{"formula": "InGaZnO4 with an amorphous structure", "case": "O atom (bonded to 3 In and 1 Ga; to 2 In and 1 Ga without the defect; 3.15 Å from the defect) at interstitial H (charge -1; as H on metal; nearest metals Zn at 1.8 Å, In at 1.8 Å, In at 2.6 Å, In at 3.2 Å and Ga at 3.3 Å)", "xc": "HSE06 on r²SCAN geometries", "remark": "such values missed their lab check; a learned potential made the glass; usually not the lowest form at this charge; includes a lasting rearrangement of the glass", "oxygen-17 quadrupolar coupling C_Q [MHz]": 2.82}